Al substituting for Ti at the coincidence interface of C54 TiSi2(001) with Ta-terminated WC-type TaN(0001) (one solute in every 1.38 nm², 7:19 surface cells coincident, 4.2° twist, TaN lattice strained by -1.2% and -1.8%, axes ordered from a (shortest) to c (longest)) was studied in DFT (r2SCAN) (remark: this method missed its lab check; an idealized interface, with no sites tried inside the TaN; the host has moments that may be an artifact; the conductor would break within itself first), where its free-surface minus interface segregation energy per solute atom (Rice-Wang, negative = embrittling), with the solute on the TaN fracture surface equals -0.30 eV and its ΔW_sep/A, solute on the TaN fracture surface equals -0.03 J m⁻².